DFT results

crystal & case & functional & remark & result \\
\hline
underdense amorphous InGaZnO4 of density 5.53 g/cm³ & O atom (neighbours Ga at 1.96 Å (which has 4 O), In at 2.21 Å (5 O), In at 2.21 Å (5 O), In at 2.23 Å (6 O)), quenched structure 8, no defects, broadening of 1 eV, energy axis shifted so the ZnO peak matches experiment & r2SCAN with half a core hole & not checked against measurements; a learned potential made the glass & O K-edge σ_abs at peak 1 of 4 1.13 Mb; O K-edge XAS intensity at the top of peak 2 of 4 (as a cross section) 0.90 Mb; O K-edge NEXAFS cross section at the 3rd of 4 maxima 0.98 Mb; oxygen K-edge X-ray absorption cross section at peak 4 of 4 0.46 Mb \\
In-Ga-O in the amorphous phase (In:Ga at. ratio 1:5) & O atom (neighbours Ga at 1.86 Å (which has 4 O), Ga at 1.87 Å (4 O), In at 2.17 Å (6 O)), quenched structure 8, no defects, broadening of 1 eV, energy axis shifted so the ZnO peak matches experiment & r2SCAN with a full core hole & not checked against measurements; a learned potential made the glass & O K-edge σ_abs at peak 1 of 3 0.98 Mb; O K-edge XAS intensity at the top of peak 2 of 3 (as a cross section) 1.05 Mb; O K-edge NEXAFS cross section at the 3rd of 3 maxima 0.39 Mb \\